DFT results

Ag4SnSiS2Te4 [No. 8] / MS-B86bl (remark: doubtful: the gap is so narrow that the bands may be crossed or inverted) / calculated electronic band gap 0.0 eV